Relaxed structures from a DFT study of NbAl3 (I4/mmm); D022 structure, in shear on (010) along [100]

They can include metastable forms, forms that only their symmetry keeps from distorting, and reference structures, such as a clean host or a free molecule. Many lattices were held, and may come from another functional.

The crystal (NbAl3), relaxed in r2SCAN with its shear strain held at 1.4% and its other strains free:
{"group": "C2/m", "cell": {"a": 5.382, "b": 8.571, "c": 3.832, "beta": 134.59}, "sites": [["Al", "2b", 0, 0.5, 0], ["Al", "4h", 0, 0.25, 0.5], ["Nb", "2a", 0, 0, 0]]}

The crystal (NbAl3), relaxed in r2SCAN with its shear strain held at 3.5% and its other strains free:
{"group": "C2/m", "cell": {"a": 5.33, "b": 8.57, "c": 3.832, "beta": 133.93}, "sites": [["Al", "2b", 0, 0.5, 0], ["Al", "4h", 0, 0.25, 0.5], ["Nb", "2a", 0, 0, 0]]}

The crystal (NbAl3), relaxed in r2SCAN with its shear strain held at 7% and its other strains free:
{"group": "C2/m", "cell": {"a": 5.251, "b": 8.563, "c": 3.832, "beta": 132.74}, "sites": [["Al", "2b", 0, 0.5, 0], ["Al", "4h", 0, 0.2499, 0.5], ["Nb", "2a", 0, 0, 0]]}

The crystal (NbAl3), relaxed in r2SCAN with its shear strain held at 10.5% and its other strains free:
{"group": "C2/m", "cell": {"a": 5.184, "b": 8.552, "c": 3.833, "beta": 131.43}, "sites": [["Al", "2b", 0, 0.5, 0], ["Al", "4h", 0, 0.2497, 0.5], ["Nb", "2a", 0, 0, 0]]}

The crystal (NbAl3), relaxed in r2SCAN with its shear strain held at 14% and its other strains free:
{"group": "C2/m", "cell": {"a": 5.129, "b": 8.539, "c": 3.833, "beta": 130.0}, "sites": [["Al", "2b", 0, 0.5, 0], ["Al", "4h", 0, 0.2495, 0.5], ["Nb", "2a", 0, 0, 0]]}

The crystal (NbAl3), relaxed in r2SCAN with its shear strain held at 17.5% and its other strains free:
{"group": "C2/m", "cell": {"a": 5.083, "b": 8.522, "c": 3.833, "beta": 128.47}, "sites": [["Al", "2b", 0, 0.5, 0], ["Al", "4h", 0, 0.2492, 0.5], ["Nb", "2a", 0, 0, 0]]}

The crystal (NbAl3), relaxed in r2SCAN with its shear strain held at 21% and its other strains free:
{"group": "C2/m", "cell": {"a": 5.048, "b": 8.506, "c": 3.831, "beta": 126.83}, "sites": [["Al", "2b", 0, 0.5, 0], ["Al", "4h", 0, 0.249, 0.5], ["Nb", "2a", 0, 0, 0]]}

The crystal (NbAl3), relaxed in r2SCAN with its shear strain held at 24.5% and its other strains free:
{"group": "C2/m", "cell": {"a": 5.023, "b": 8.484, "c": 3.826, "beta": 125.08}, "sites": [["Al", "2b", 0, 0.5, 0], ["Al", "4h", 0, 0.2489, 0.5], ["Nb", "2a", 0, 0, 0]]}

The crystal (NbAl3), relaxed in r2SCAN with its shear strain held at 28% and its other strains free:
{"group": "C2/m", "cell": {"a": 5.016, "b": 8.449, "c": 3.808, "beta": 123.04}, "sites": [["Al", "2b", 0, 0.5, 0], ["Al", "4h", 0, 0.2493, 0.5], ["Nb", "2a", 0, 0, 0]]}

The crystal (NbAl3), relaxed in r2SCAN with its shear strain held at 31.5% and its other strains free:
{"group": "C2/m", "cell": {"a": 5.026, "b": 8.418, "c": 3.779, "beta": 120.78}, "sites": [["Al", "2b", 0, 0.5, 0], ["Al", "4h", 0, 0.2507, 0.5], ["Nb", "2a", 0, 0, 0]]}

The crystal (NbAl3), relaxed in r2SCAN with its shear strain held at 29.75% and its other strains free:
{"group": "C2/m", "cell": {"a": 5.021, "b": 8.431, "c": 3.794, "beta": 121.91}, "sites": [["Al", "2b", 0, 0.5, 0], ["Al", "4h", 0, 0.2499, 0.5], ["Nb", "2a", 0, 0, 0]]}

The crystal (NbAl3), relaxed in r2SCAN with its shear strain held at 26.28% and its other strains free:
{"group": "C2/m", "cell": {"a": 5.019, "b": 8.466, "c": 3.815, "beta": 124.02}, "sites": [["Al", "2b", 0, 0.5, 0], ["Al", "4h", 0, 0.2492, 0.5], ["Nb", "2a", 0, 0, 0]]}

The crystal (NbAl3), relaxed in PBEsol with its shear strain held at 1.4% and its other strains free:
{"group": "C2/m", "cell": {"a": 5.373, "b": 8.57, "c": 3.825, "beta": 134.59}, "sites": [["Al", "2b", 0, 0.5, 0], ["Al", "4h", 0, 0.25, 0.5], ["Nb", "2a", 0, 0, 0]]}

The crystal (NbAl3), relaxed in PBEsol with its shear strain held at 3.5% and its other strains free:
{"group": "C2/m", "cell": {"a": 5.32, "b": 8.569, "c": 3.825, "beta": 133.93}, "sites": [["Al", "2b", 0, 0.5, 0], ["Al", "4h", 0, 0.25, 0.5], ["Nb", "2a", 0, 0, 0]]}

The crystal (NbAl3), relaxed in PBEsol with its shear strain held at 7% and its other strains free:
{"group": "C2/m", "cell": {"a": 5.242, "b": 8.561, "c": 3.825, "beta": 132.74}, "sites": [["Al", "2b", 0, 0.5, 0], ["Al", "4h", 0, 0.2499, 0.5], ["Nb", "2a", 0, 0, 0]]}

The crystal (NbAl3), relaxed in PBEsol with its shear strain held at 10.5% and its other strains free:
{"group": "C2/m", "cell": {"a": 5.176, "b": 8.549, "c": 3.826, "beta": 131.42}, "sites": [["Al", "2b", 0, 0.5, 0], ["Al", "4h", 0, 0.2497, 0.5], ["Nb", "2a", 0, 0, 0]]}

The crystal (NbAl3), relaxed in PBEsol with its shear strain held at 14% and its other strains free:
{"group": "C2/m", "cell": {"a": 5.121, "b": 8.533, "c": 3.826, "beta": 129.99}, "sites": [["Al", "2b", 0, 0.5, 0], ["Al", "4h", 0, 0.2494, 0.5], ["Nb", "2a", 0, 0, 0]]}

The crystal (NbAl3), relaxed in PBEsol with its shear strain held at 17.5% and its other strains free:
{"group": "C2/m", "cell": {"a": 5.077, "b": 8.515, "c": 3.826, "beta": 128.45}, "sites": [["Al", "2b", 0, 0.5, 0], ["Al", "4h", 0, 0.2491, 0.5], ["Nb", "2a", 0, 0, 0]]}

The crystal (NbAl3), relaxed in PBEsol with its shear strain held at 21% and its other strains free:
{"group": "C2/m", "cell": {"a": 5.043, "b": 8.494, "c": 3.823, "beta": 126.79}, "sites": [["Al", "2b", 0, 0.5, 0], ["Al", "4h", 0, 0.2489, 0.5], ["Nb", "2a", 0, 0, 0]]}

The crystal (NbAl3), relaxed in PBEsol with its shear strain held at 24.5% and its other strains free:
{"group": "C2/m", "cell": {"a": 5.019, "b": 8.474, "c": 3.818, "beta": 125.03}, "sites": [["Al", "2b", 0, 0.5, 0], ["Al", "4h", 0, 0.2487, 0.5], ["Nb", "2a", 0, 0, 0]]}

The crystal (NbAl3), relaxed in PBEsol with its shear strain held at 28% and its other strains free:
{"group": "C2/m", "cell": {"a": 5.013, "b": 8.436, "c": 3.798, "beta": 122.95}, "sites": [["Al", "2b", 0, 0.5, 0], ["Al", "4h", 0, 0.249, 0.5], ["Nb", "2a", 0, 0, 0]]}

The crystal (NbAl3), relaxed in PBEsol with its shear strain held at 31.5% and its other strains free:
{"group": "C2/m", "cell": {"a": 5.029, "b": 8.399, "c": 3.764, "beta": 120.59}, "sites": [["Al", "2b", 0, 0.5, 0], ["Al", "4h", 0, 0.2504, 0.5], ["Nb", "2a", 0, 0, 0]]}

The crystal (NbAl3), relaxed in PBEsol with its shear strain held at 25.97% and its other strains free:
{"group": "C2/m", "cell": {"a": 5.016, "b": 8.456, "c": 3.808, "beta": 124.14}, "sites": [["Al", "2b", 0, 0.5, 0], ["Al", "4h", 0, 0.2488, 0.5], ["Nb", "2a", 0, 0, 0]]}

The crystal (NbAl3), relaxed in RPBE with its shear strain held at 1.4% and its other strains free:
{"group": "C2/m", "cell": {"a": 5.442, "b": 8.679, "c": 3.875, "beta": 134.59}, "sites": [["Al", "2b", 0, 0.5, 0], ["Al", "4h", 0, 0.25, 0.5], ["Nb", "2a", 0, 0, 0]]}

The crystal (NbAl3), relaxed in RPBE with its shear strain held at 3.5% and its other strains free:
{"group": "C2/m", "cell": {"a": 5.389, "b": 8.678, "c": 3.875, "beta": 133.93}, "sites": [["Al", "2b", 0, 0.5, 0], ["Al", "4h", 0, 0.25, 0.5], ["Nb", "2a", 0, 0, 0]]}

The crystal (NbAl3), relaxed in RPBE with its shear strain held at 7% and its other strains free:
{"group": "C2/m", "cell": {"a": 5.311, "b": 8.67, "c": 3.876, "beta": 132.75}, "sites": [["Al", "2b", 0, 0.5, 0], ["Al", "4h", 0, 0.2499, 0.5], ["Nb", "2a", 0, 0, 0]]}

The crystal (NbAl3), relaxed in RPBE with its shear strain held at 10.5% and its other strains free:
{"group": "C2/m", "cell": {"a": 5.244, "b": 8.658, "c": 3.878, "beta": 131.45}, "sites": [["Al", "2b", 0, 0.5, 0], ["Al", "4h", 0, 0.2497, 0.5], ["Nb", "2a", 0, 0, 0]]}

The crystal (NbAl3), relaxed in RPBE with its shear strain held at 14% and its other strains free:
{"group": "C2/m", "cell": {"a": 5.189, "b": 8.645, "c": 3.879, "beta": 130.02}, "sites": [["Al", "2b", 0, 0.5, 0], ["Al", "4h", 0, 0.2495, 0.5], ["Nb", "2a", 0, 0, 0]]}

The crystal (NbAl3), relaxed in RPBE with its shear strain held at 17.5% and its other strains free:
{"group": "C2/m", "cell": {"a": 5.144, "b": 8.626, "c": 3.881, "beta": 128.51}, "sites": [["Al", "2b", 0, 0.5, 0], ["Al", "4h", 0, 0.2492, 0.5], ["Nb", "2a", 0, 0, 0]]}

The crystal (NbAl3), relaxed in RPBE with its shear strain held at 21% and its other strains free:
{"group": "C2/m", "cell": {"a": 5.109, "b": 8.607, "c": 3.88, "beta": 126.88}, "sites": [["Al", "2b", 0, 0.5, 0], ["Al", "4h", 0, 0.249, 0.5], ["Nb", "2a", 0, 0, 0]]}

The crystal (NbAl3), relaxed in RPBE with its shear strain held at 24.5% and its other strains free:
{"group": "C2/m", "cell": {"a": 5.086, "b": 8.585, "c": 3.878, "beta": 125.17}, "sites": [["Al", "2b", 0, 0.5, 0], ["Al", "4h", 0, 0.2489, 0.5], ["Nb", "2a", 0, 0, 0]]}

The crystal (NbAl3), relaxed in RPBE with its shear strain held at 28% and its other strains free:
{"group": "C2/m", "cell": {"a": 5.081, "b": 8.544, "c": 3.863, "beta": 123.15}, "sites": [["Al", "2b", 0, 0.5, 0], ["Al", "4h", 0, 0.2493, 0.5], ["Nb", "2a", 0, 0, 0]]}

The crystal (NbAl3), relaxed in RPBE with its shear strain held at 31.5% and its other strains free:
{"group": "C2/m", "cell": {"a": 5.095, "b": 8.503, "c": 3.837, "beta": 120.9}, "sites": [["Al", "2b", 0, 0.5, 0], ["Al", "4h", 0, 0.251, 0.5], ["Nb", "2a", 0, 0, 0]]}

The crystal (NbAl3), relaxed in RPBE with its shear strain held at 25.76% and its other strains free:
{"group": "C2/m", "cell": {"a": 5.083, "b": 8.568, "c": 3.871, "beta": 124.41}, "sites": [["Al", "2b", 0, 0.5, 0], ["Al", "4h", 0, 0.2491, 0.5], ["Nb", "2a", 0, 0, 0]]}
